Task: estimate the r²SCAN + spin-orbit coupling result for rubidium pentasulfide (Rb₂S₅) (No. 19).
Answer: VB spin splitting 0.00 meV and SOC-induced conduction-band spin splitting 4 meV

Task: estimate the r²SCAN + spin-orbit coupling result for RbZnInAs2 (C2/m).
Answer: VB spin splitting 0.00 meV, VB spin-splitting coefficient α 0.00 eV Å, SOC-induced conduction-band spin splitting 0.00 meV and CB spin-splitting coefficient α 0.00 eV Å

Task: estimate the r²SCAN + spin-orbit coupling result for Y₂Zr₂O₅Se₂ (No. 139).
Answer: VB spin splitting 0.00 meV, VB spin-splitting coefficient α 0.00 eV Å, SOC-induced conduction-band spin splitting 0.00 meV and CB spin-splitting coefficient α 0.00 eV Å

Task: estimate the r²SCAN + spin-orbit coupling result for CaPtH₃ (No. 15).
Answer: VB spin splitting 0.00 meV, VB spin-splitting coefficient α 0.00 eV Å, SOC-induced conduction-band spin splitting 0.00 meV and CB spin-splitting coefficient α 0.00 eV Å

Q: What does r²SCAN + spin-orbit coupling give for Sr₂CePtO₆ (No. 14)?
A: The VB spin splitting is 0.00 meV, the VB spin-splitting coefficient α is 0.00 eV Å, the SOC-induced conduction-band spin splitting is 0.00 meV and the CB spin-splitting coefficient α is 0.00 eV Å.

Task: estimate the r²SCAN + spin-orbit coupling result for C11H24N2O4 (P1).
Answer: VB spin splitting 2 meV and SOC-induced conduction-band spin splitting 0.00 meV

Q: What does r²SCAN + spin-orbit coupling give for Cd₃In₂Cl₈ (No. 12)?
A: The VB spin splitting is 0.00 meV, the VB spin-splitting coefficient α is 0.00 eV Å, the SOC-induced conduction-band spin splitting is 0.00 meV and the CB spin-splitting coefficient α is 0.00 eV Å.

Task: estimate the r²SCAN + spin-orbit coupling result for MoTeSe (No. 160).
Answer: VB spin splitting 0.00 meV, VB spin-splitting coefficient α 0.05 eV Å and SOC-induced conduction-band spin splitting 19 meV